Calculated properties

With HSE06 on r²SCAN+rVV10 geometries, we obtain for a stack of MoSe2, WSe2 and WSe2 (bottom to top) in AbA CaC BcB stacking (sites lettered from the bottom, anions in capitals, strained to a common lattice) (remark: not checked against measurements) a proportion of the conduction-band-edge state localised in layer 2 from the bottom of 0.00 % and a proportion of the conduction-band-edge state localised in layer 3 from the bottom of 0.00 %.
Calculations on a stack of WS2, MoS2 and WS2 (bottom to top) in AbA BcB CbC stacking (sites lettered from the bottom, anions in capitals, strained to a common lattice) with rev-vdW-DF2 with spin-orbit coupling (remark: not checked against measurements) yield a proportion of the conduction-band-edge state localised in layer 2 from the bottom of 61 % and a proportion of the conduction-band-edge state localised in layer 3 from the bottom of 10 %.